Ag₂In₂Se₃S in C2, Cr at the In position, at the defect's most favorable μ limit / r2SCAN+rVV10 with HSE06 band edges / formation energy with Fermi level at valence band top (charge +2): 1.64 eV / formation energy with Fermi level at valence band top (charge +1): 1.09 eV / formation energy with Fermi level at valence band top (charge 0): 1.58 eV / formation energy with Fermi level at valence band top (charge -1): 2.87 eV / formation energy with Fermi level at valence band top (charge -2): 4.86 eV
Rb₂Sb₂Se₃S in P1, N at the S position, at the defect's most favorable μ limit / r2SCAN+rVV10 with HSE06 band edges / formation energy with Fermi level at valence band top (charge -1): 3.72 eV
half-Heusler YPdSb, Sn at the Sb position, at the defect's most favorable μ limit / r2SCAN with HSE06 band edges (remark: Its formation energy is below zero at every Fermi level, so either the crystal takes up this defect in bulk, or a competing phase that would limit it isn't listed) / formation energy with Fermi level at valence band top (charge 0): -0.11 eV / formation energy with Fermi level at valence band top (charge -1): -0.10 eV
indium antimonide-I, Zn at the In position, at the defect's most favorable μ limit / r2SCAN+rVV10 with HSE06 band edges / formation energy with Fermi level at valence band top (charge 0): 0.34 eV / formation energy with Fermi level at valence band top (charge -1): 0.36 eV